First-principles data

Task: estimate the harmonic transition-state theory on rev-vdW-DF2 result for Ta(CH3)Br4(a) + H(a) → TaBr4(a) + CH4(a) on Al3Ta(110) (Al-terminated) (remark: this method missed its lab check on barriers; a lower minimum lies just before the saddle).
Answer: log10 of the forward rate constant in s⁻¹ (200 °C, per site at unit coverages) 7.5, log10 of the forward rate constant in s⁻¹ (300 °C, per site at unit coverages) 8.4 and log10 of the forward rate constant in s⁻¹ (400 °C, per site at unit coverages) 9.1

Task: estimate the harmonic transition-state theory on r2SCAN+rVV10//rev-vdW-DF2 result for decomposition of adsorbed Al(CH3)2 to adsorbed Al(CH3) and adsorbed CH3 on the Mo(110) surface (remark: the same calculation in rev-vdW-DF2 missed its lab check on barriers; no saddle, as the path falls straight to the products).
Answer: log10 of the forward rate constant in s⁻¹ (200 °C) 13.0, log10 of the forward rate constant in s⁻¹ (300 °C) 13.1, log10 of the forward rate constant in s⁻¹ (400 °C) 13.1 and log10 of the backward rate constant in s⁻¹ (300 °C, per site at unit coverages) 6.5

Q: What does harmonic transition-state theory on r2SCAN+rVV10//rev-vdW-DF2 give for the reaction MoBr4* + Si* → MoBr3* + SiBr* on Si-terminated tetragonal MoSi2(112) (remark: the same calculation in rev-vdW-DF2 missed its lab check on barriers; a lower path, on which other bonds change too, may exist)?
A: The log10 of the forward rate constant in s⁻¹ (200 °C, per site at unit coverages) is -1.2, the log10 of the forward rate constant in s⁻¹ (300 °C, per site at unit coverages) is 1.2 and the log10 of the forward rate constant in s⁻¹ (400 °C, per site at unit coverages) is 2.8.

Task: estimate the harmonic transition-state theory on r2SCAN+rVV10//rev-vdW-DF2 result for the reaction CH3* → CH2* + H* on Al-terminated RuAl(100) precovered with 7.4 CH3 per nm² (slab cell with a surface area of 1.07 nm²) (remark: the same calculation in rev-vdW-DF2 missed its lab check on clean surfaces' barriers; the layer rearranges into a higher form than its reference, and a lower one may exist).
Answer: log10 of the forward rate constant in s⁻¹ (200 °C) -1.9, log10 of the forward rate constant in s⁻¹ (300 °C) 0.7 and log10 of the forward rate constant in s⁻¹ (400 °C) 2.6

Task: estimate the harmonic transition-state theory on RPBE//rev-vdW-DF2 result for the reaction cyclo[CH(O)CHCHCHCH]* → (Cp)* + O* on Rh(111).
Answer: log10 of the forward rate constant in s⁻¹ (200 °C) 6.1, log10 of the forward rate constant in s⁻¹ (300 °C) 7.4, log10 of the forward rate constant in s⁻¹ (400 °C) 8.2 and log10 of the backward rate constant in s⁻¹ (300 °C, per site at unit coverages) -1.4

Task: estimate the harmonic transition-state theory on optB88-vdW//rev-vdW-DF2 result for the reaction Ru(EtCp)2* → Ru(EtCp)* + (EtCp)* on Ru(10-15) (remark: the same calculation in rev-vdW-DF2 missed its lab check on barriers).
Answer: log10 of the forward rate constant in s⁻¹ (200 °C) 12.5, log10 of the forward rate constant in s⁻¹ (300 °C) 12.5, log10 of the forward rate constant in s⁻¹ (400 °C) 12.5, log10 of the backward rate constant in s⁻¹ (300 °C, per site at unit coverages) -7.3 and log10 of the reaction probability per collision from the gas (300 °C) 0.0

Task: estimate the harmonic transition-state theory on rev-vdW-DF2 result for the reaction Ir(cod)(Cp)* → Ir(cyclo[CCHCHCHCH])(cod)* + H* on Ir(211) (cod: 1,5-cyclooctadiene) (remark: this method missed its lab check on barriers).
Answer: log10 of the forward rate constant in s⁻¹ (200 °C) 7.1, log10 of the forward rate constant in s⁻¹ (300 °C) 8.2, log10 of the forward rate constant in s⁻¹ (400 °C) 9.0, log10 of the backward rate constant in s⁻¹ (300 °C, per site at unit coverages) -21.5 and log10 of the reaction probability per collision from the gas (300 °C) 0.0

Task: estimate the harmonic transition-state theory on r2SCAN+rVV10//rev-vdW-DF2 result for the surface reaction SiH2Cl_ads → SiHCl_ads + H_ads on NiSi(010) terminated by both Ni and Si atoms (axis convention b < a < c) (remark: the same calculation in rev-vdW-DF2 missed its lab check on barriers; the barrier may be too low, as DFT didn't follow the whole path).
Answer: log10 of the forward rate constant in s⁻¹ (200 °C) 10.9, log10 of the forward rate constant in s⁻¹ (300 °C) 11.3, log10 of the forward rate constant in s⁻¹ (400 °C) 11.6 and log10 of the backward rate constant in s⁻¹ (300 °C, per site at unit coverages) 3.5